Simulation summary

compound; space group; theory; result
orthorhombic PoS3Sr; Pna21, no. 33; r²SCAN+rVV10; "nearest neighbours (Po–S) 2.53 Å; nearest neighbours (Sr–S) 2.96 Å"
monoclinic CeK3Te6U2; C2/m, no. 12; r²SCAN+rVV10; "nearest neighbours (U–Te) 3.18 Å; nearest neighbours (Ce–Te) 3.21 Å; nearest neighbours (K–Te) 3.49 Å"
orthorhombic AgGa2SnSr; Imm2, no. 44; r2SCAN meta-GGA; "nearest neighbours (Ag–Ga) 2.63 Å; nearest neighbours (Ga–Ga) 2.64 Å; nearest neighbours (Ga–Sn) 2.70 Å; nearest neighbours (Sr–Ga) 3.45 Å"
RuZn2Al; Immm; r2SCAN meta-GGA; "nearest neighbours (Ru–Al) 2.54 Å; nearest neighbours (Zn–Zn) 2.54 Å"
hexagonal Ca3InO; P63/mmc, no. 194; r2SCAN meta-GGA; "nearest neighbours (Ca–O) 2.38 Å; nearest neighbours (Ca–In) 3.45 Å"
triclinic C18H42O2OsP2; P-1, no. 2; r²SCAN+rVV10; "nearest neighbours (H–C) 1.09 Å; nearest neighbours (Os–O) 1.74 Å; nearest neighbours (C–P) 1.85 Å"
La3Ga8; Immm; r2SCAN meta-GGA; "nearest neighbours (Ga–Ga) 2.46 Å; nearest neighbours (La–Ga) 3.30 Å"
monoclinic Ca4GeSb; C2/c, no. 15; r2SCAN meta-GGA; "nearest neighbours (Ca–Ge) 3.04 Å; nearest neighbours (Ca–Sb) 3.23 Å"
cubic Hf4Ir7Si6; Im-3m, no. 229; r2SCAN meta-GGA; "nearest neighbours (Ir–Si) 2.48 Å; nearest neighbours (Hf–Ir) 2.84 Å"
orthorhombic NbTa4W3; Pmmm, no. 47; r2SCAN meta-GGA; "nearest neighbours (Ta–W) 2.77 Å; nearest neighbours (Ta–Nb) 2.81 Å"
orthorhombic Ba2Fe2O5 (dibarium ferrite); Imma, no. 74; r²SCAN+U; "nearest neighbours (Fe–O) 1.86 Å; nearest neighbours (Ba–O) 2.64 Å"
TlRe3S4Cl2; P-1; r²SCAN+rVV10; "nearest neighbours (Re–Cl) 2.39 Å; nearest neighbours (Re–S) 2.39 Å; nearest neighbours (Tl–Cl) 3.00 Å"
monoclinic AgBiI4O12; Cc, no. 9; r²SCAN+rVV10; "nearest neighbours (I–O) 1.81 Å; nearest neighbours (Ag–O) 2.32 Å; nearest neighbours (Bi–O) 2.33 Å"
BaRh2Zn; R-3m; r2SCAN meta-GGA; "nearest neighbours (Rh–Zn) 2.57 Å; nearest neighbours (Ba–Rh) 2.90 Å"
LaYPdAu; Amm2; r2SCAN meta-GGA; "nearest neighbours (La–Pd) 2.91 Å; nearest neighbours (Pd–Au) 2.99 Å; nearest neighbours (Y–Au) 3.02 Å"
triclinic C15H17N5O; P-1, no. 2; r²SCAN+rVV10; "nearest neighbours (H–N) 1.02 Å; nearest neighbours (C–H) 1.08 Å; nearest neighbours (C–N) 1.17 Å; nearest neighbours (C–O) 1.24 Å; nearest neighbours (C–C) 1.37 Å"